Computed values

TlY2RbSe4 (No. 187) | MACE-MPA-0 (machine-learned potential) | bulk modulus: 35 GPa
Au2Mg5Ba (No. 71) | MACE-MPA-0 (machine-learned potential) | bulk modulus: 36 GPa